First-principles data

formula	system	functional	remark	a_iso for ⁶⁹Ga [MHz]	principal value of A(⁶⁹Ga) with the smallest magnitude [MHz]	intermediate-magnitude principal value of the ⁶⁹Ga hyperfine tensor [MHz]	largest-magnitude principal value of the ⁶⁹Ga hyperfine tensor [MHz]
amorphous InGaZnO4 of low density (5.53 g/cm³)	Ga atom (neighbours O at 1.81, 1.82 and 1.83 Å; nearest metal Ga at 2.64 Å; 2.44 Å from the defect) at an O vacancy holding one H (charge 0; as H on metal; the missing O was bonded to 1 In and 2 Ga; nearest metals Ga at 1.6 Å, In at 2.1 Å, Ga at 2.4 Å, In at 3.5 Å and Zn at 3.5 Å)	r²SCAN	not checked against measurements; a learned potential made the glass; this method's Ga and In couplings were 30 to 70% too small in two measured radicals; the isotropic part lacks core polarization; this form is never the stable one in HSE06	402	352	359	495